Simulation summary

compound; space group; functional; remark; energy of formation [eV/atom]
Hf3Ru2Ir; P4/mmm; r²SCAN+rVV10; doubtful: it includes the strain energy of another functional's geometry; -0.9